rev-vdW-DF2 on r2SCAN+rVV10 geometries gives one N2 molecule in H-containing amorphous SiOCN (11 at.% H, simulated as Si40O40N18C10H14) (at one cell's bottleneck, in a ring of 8 Si, 1 C, 2 N and 5 O atoms, centred 2.14 Å from the nearest atom of the undisturbed glass, closest contact N to H 2.38 Å) (remark: not checked against measurements; the glass is a bond-switching model; for the intact gas, which may also react with the glass) a permeation barrier (highest point on the lowest-barrier path through the glass, relative to the free gas) of 0.38 eV and a diffusion barrier (highest point on the lowest-barrier path through the glass, relative to the lowest-energy site) of 0.64 eV.
DFT (PBEsol) gives the P21/c monoclinic phase of Hf0.5Zr0.5O2 with Tm dopants at 18.8% of cation sites and charge-neutralizing O vacancies at 4.69% of sites (fully relaxed Hf13Zr13Tm6O61 supercell, one special quasi-random structure) (remark: not checked against measurements) a minimum pseudocubic lattice parameter of 5.177 angstrom, a middle pseudocubic lattice parameter of 5.204 angstrom and a max(a_pc, b_pc, c_pc) of 5.320 angstrom.
DFT (r2SCAN) predicts that a Zn atom (bonded to 3 O; 3.24 Å from the defect) at an O vacancy holding one H (charge -1; as H on metal; the missing O was bonded to 2 Ga and 1 Zn; nearest metals Ga at 1.6 Å, Zn at 2.0 Å, In at 3.0 Å, Zn at 3.2 Å and Zn at 3.4 Å) in In-Ga-Zn oxide (amorphous, 1:1:2 metal atomic ratio) (remark: such values missed their lab check; a learned potential made the glass; it may ionize in a larger cell; metals trap two of the electrons, and in HSE06 such forms are almost never as stable as charge +1; includes a lasting rearrangement of the glass; the sign means little, as η is near 1) has a C_Q (e²qQ/h) of ⁶⁷Zn of 47.1 MHz and an asymmetry parameter η of the electric field gradient tensor of 0.98.
RPBE//rev-vdW-DF2 gives dissociation of adsorbed SiClF into SiF* and Cl* on Si-terminated C54 TiSi2(111) (remark: the saddle has no imaginary mode on a rigid slab; the surface itself rearranges) an E_a from the adsorbed reactant of 0.75 eV.
DFT (r2SCAN) gives the C54 TiSi2(001) / 4 atomic planes of rock-salt TiN(001) / C54 TiSi2(001) junction (bottom to top, 5:12:5 surface-cell matching, strain up to 3.9%, close-packed rows rotated by 15° then 15° from one crystal to the next, a < b < c) (remark: this method missed its lab check; an idealized interface; it has moments that may be an artifact) an adhesion work between TiN and the top TiSi2 of 1.61 J/m².
transition-state theory on r2SCAN-D4//PBE0-D3(BJ) gives the gas-phase reaction AsEt3 → AsHEt2 + C2H4 (remark: not checked against measurements) a base-10 logarithm of the high-pressure limiting rate constant (in s⁻¹) at 200 °C of -13.7, a base-10 logarithm of the high-pressure limiting rate constant (in s⁻¹) at 300 °C of -8.9 and a base-10 logarithm of the high-pressure limiting rate constant (in s⁻¹) at 400 °C of -5.5.
r2SCAN+rVV10 predicts that the reaction O-H* + Mo(NtBu)2(NMe2)2 → O-Mo(NtBu)2(NMe2)* + HNMe2 (Mo(NtBu)2(NMe2)2 = bis(tert-butylimido)bis(dimethylamido)molybdenum) on Cu2O(100) with 5.6 bridging OH/nm² (model of native copper oxide) (1.43 nm² surface unit cell) has a H–N separation at the saddle point for the bond that forms of 1.45 angstrom, a Mo–O separation at the saddle point for the bond that forms of 2.41 angstrom, a d_TS(O–H) of the bond cleaved in the reaction of 1.09 angstrom, a d_TS(Mo–N) of the bond cleaved in the reaction of 2.12 angstrom, a lower bound on ν_imag of the transition state of 110 1/cm and a ΔZPE‡ relative to the separated reactants of 0.02 eV.
DFT (r2SCAN) predicts that an oxygen divacancy (Vac_O–Vac_O) in α-tin monoxide (space group P4/nmm, #129) (charge 0, atom: O with 4 Sn at 2.21 to 2.26 Å, 2.6 Å from the defect) (remark: the vacancy's electrons may be shared out unevenly) has a ground-state Bader charge of O of -1.32 e and a Bader charge difference Δq of O (defective minus pristine crystal) of 0.00 e.